First-principles data

[transition-state theory on optB88-vdW//r2SCAN+rVV10] bare W(110) surface, reaction Ru(EtCp)2 → C14H17Ru* + H* (by C-H scission; Ru(EtCp)2 = bis(ethylcyclopentadienyl)ruthenium) at a full inhibitor layer of pyridine (bound by pyridine → C5H4N* + ½ H2; 4.7 per nm²), in-plane cell area 1.48 nm², pressure of the gas 10 Pa (remark: not checked against measurements; assumes that the H is carried off; the inhibitors move aside, over an unknown barrier; with estimated vibrations): log10 of the net rate per site in s⁻¹ at 150 °C, ignoring competing reactions = -15.0, log10 of the net rate per site in s⁻¹ at 250 °C, ignoring competing reactions = -12.5, log10 of the net rate per site in s⁻¹ at 350 °C, ignoring competing reactions = -10.8
[transition-state theory on HSE06-D3(BJ)//r2SCAN+rVV10] a-Al2O3 with an OH site density of 7.2 sites/nm², reaction [C5H7O2]* + Mo(cht)(CO)3 → [C5H7O2]Mo(cht)(CO)2* + CO (Mo(cht)(CO)3 = tricarbonyl(cycloheptatriene)molybdenum) at a full inhibitor layer of acetylacetone (enol) (bound by Hacac + OH* → C5H7O2* + H2O; 3.6 per nm²), less one molecule per cell,, in-plane cell area 1.11 nm², pressure of the gas 10 Pa (remark: not checked against measurements; a lower path may exist; from a constrained structure, not a true saddle; one patch of a glass that a learned potential made; the slab has a lower form; the top may be a constrained point on the way into the layer; with estimated vibrations): log10 of the net rate per site in s⁻¹ at 150 °C, ignoring competing reactions = -28.1, log10 of the net rate per site in s⁻¹ at 250 °C, ignoring competing reactions = -23.2, log10 of the net rate per site in s⁻¹ at 350 °C, ignoring competing reactions = -19.8
[transition-state theory on HSE06-D3(BJ)//r2SCAN+rVV10] amorphous HfO2 with 6.7 OH per nm², reaction HfCl4 → HfCl3* + Cl* at a full inhibitor layer of benzenethiol (bound by PhSH + OH* → C6H5S* + H2O; 4.2 per nm²), less one molecule per cell,, 1.19 nm² cell, gas at 10 Pa (remark: not checked against measurements; one patch of a glass that a learned potential made; the product can fall back, so it assumes a further step that takes 1 s; the top may be a constrained point on the way into the layer; with estimated vibrations): log10 of the net rate per site in s⁻¹ at 150 °C, ignoring competing reactions = -8.8, log10 of the net rate per site in s⁻¹ at 250 °C, ignoring competing reactions = -7.3, log10 of the net rate per site in s⁻¹ at 350 °C, ignoring competing reactions = -8.1
[transition-state theory on optB88-vdW//r2SCAN+rVV10] bare Cu(111) surface, reaction CoCp2 → C10H9Co* + H* (by C-H scission; CoCp2 = bis(cyclopentadienyl)cobalt) at a full inhibitor layer of butanethiol (bound by BuSH → C4H9S* + ½ H2; 6.1 per nm²), in-plane cell area 1.48 nm², pressure of the gas 10 Pa (remark: not checked against measurements; a structure isn't fully relaxed; a surface atom is drawn up, over an unknown barrier; from a constrained structure, not a true saddle; includes a rearrangement of the surface; the final products' energy is unknown; the inhibitors move aside, over an unknown barrier; with estimated vibrations): log10 of the net rate per site in s⁻¹ at 150 °C, ignoring competing reactions = -39.3, log10 of the net rate per site in s⁻¹ at 250 °C, ignoring competing reactions = -32.0, log10 of the net rate per site in s⁻¹ at 350 °C, ignoring competing reactions = -27.1
[transition-state theory on HSE06-D3(BJ)//r2SCAN+rVV10] a-SiO2 with an OH site density of 4.1 sites/nm², reaction O-H* + InCp → O-In* + CpH (InCp = (cyclopentadienyl)indium), in-plane cell area 1.45 nm², pressure of the gas 10 Pa (remark: r2SCAN+rVV10 missed its lab check on sticking probabilities; one patch of a glass that a learned potential made; the adsorbed and transition states count from slightly different forms of the surface; the slab has a lower form): log10 of the net rate per site in s⁻¹ at 150 °C, ignoring competing reactions = 2.1, log10 of the net rate per site in s⁻¹ at 250 °C, ignoring competing reactions = 1.9, log10 of the net rate per site in s⁻¹ at 350 °C, ignoring competing reactions = 1.8, log10 of the net rate per site in s⁻¹ at 450 °C, ignoring competing reactions = 1.7
[transition-state theory on ωB97M-V//r2SCAN+rVV10] amorphous Si3N4 with 4.3 NH2 and 4.3 NH per nm², reaction N-H* + Ru(EtCp)2 → N-Ru(EtCp)* + EtCpH (Ru(EtCp)2 = bis(ethylcyclopentadienyl)ruthenium) at a full inhibitor layer of trichloro(propyl)silane (bound by Si(nPr)Cl3 + H* → SiC3H7Cl2* + HCl; 2.6 per nm²), less one molecule per cell,, 1.16 nm² cell, gas at 10 Pa (remark: not checked against measurements; its edge-sharing tetrahedra may be unusually reactive; one patch of a glass that a learned potential made; the slab has a lower form; with estimated vibrations): log10 of the net rate per site in s⁻¹ at 150 °C, ignoring competing reactions = -37.2, log10 of the net rate per site in s⁻¹ at 250 °C, ignoring competing reactions = -30.3, log10 of the net rate per site in s⁻¹ at 350 °C, ignoring competing reactions = -25.7
[transition-state theory on rev-vdW-DF2//r2SCAN+rVV10] a-TiO2 with an OH site density of 4.1 sites/nm², reaction [C2H5O]* + Hf(NMe2)4 → NMe2* + [C2H5O]Hf(NMe2)3 (Hf(NMe2)4 = tetrakis(dimethylamido)hafnium) at a full inhibitor layer of ethanol (bound by EtOH + OH* → C2H5O* + H2O; 4.1 per nm²), less one molecule per cell,, in-plane cell area 1.46 nm², pressure of the gas 10 Pa (remark: not checked against measurements; a higher saddle may lie on the way; in the adsorbed product the ligand only bridges to the surface; no saddle was found; one patch of a glass that a learned potential made; the products lie above the transition state; with estimated vibrations): log10 of the net rate per site in s⁻¹ at 150 °C, ignoring competing reactions = 3.2, log10 of the net rate per site in s⁻¹ at 250 °C, ignoring competing reactions = 3.2, log10 of the net rate per site in s⁻¹ at 350 °C, ignoring competing reactions = 2.9
[transition-state theory on rev-vdW-DF2//r2SCAN+rVV10] bare Ru(0001), reaction [C4H10O3P]* + HfI4 → I* + [C4H10O3P]HfI3* at a full inhibitor layer of butylphosphonic acid (bound by BuPO3H2 → PC4H10O3* + ½ H2; 5.7 per nm²), less one molecule per cell,, 1.57 nm² cell, gas at 10 Pa (remark: not checked against measurements; a chelated product may be lower; from a constrained structure, not a true saddle; includes a rearrangement of the surface; the reference layer relaxed to a lower form; the top may be a constrained point on the way into the layer; with estimated vibrations): log10 of the net rate per site in s⁻¹ at 150 °C, ignoring competing reactions = -14.2, log10 of the net rate per site in s⁻¹ at 250 °C, ignoring competing reactions = -11.6, log10 of the net rate per site in s⁻¹ at 350 °C, ignoring competing reactions = -9.9